orthorhombic Nb3GeN (Cmcm) by r2SCAN (remark: metallic, and in good metals electrons carry most of the heat) -> Pugh ratio (K/G) 2.24, longitudinal speed of sound 6.55 km/s, sound velocity v_T (shear mode) 3.47 km/s, mean sound velocity v_m 3.88 km/s, Debye temperature 474 K, κ_min 1.3 W m-1 K-1
rhombohedral CuMgF6 (R-3) by r2SCAN -> Pugh ratio (K/G) 1.28, longitudinal speed of sound 4.76 km/s, sound velocity v_T (shear mode) 2.95 km/s, mean sound velocity v_m 3.25 km/s, Debye temperature 431 K, κ_min 1.2 W m-1 K-1
tetragonal Pr2Pt2In (P4/mbm) by r2SCAN (remark: metallic, and in good metals electrons carry most of the heat) -> Pugh ratio (K/G) 2.94, longitudinal speed of sound 3.57 km/s, sound velocity v_T (shear mode) 1.73 km/s, mean sound velocity v_m 1.94 km/s, Debye temperature 200 K, κ_min 0.47 W m-1 K-1
tetragonal ScMnPt2 (P4/mmm) by r2SCAN (remark: metallic, and in good metals electrons carry most of the heat) -> Pugh ratio (K/G) 2.32, longitudinal speed of sound 4.50 km/s, sound velocity v_T (shear mode) 2.35 km/s, mean sound velocity v_m 2.63 km/s, Debye temperature 311 K, κ_min 0.81 W m-1 K-1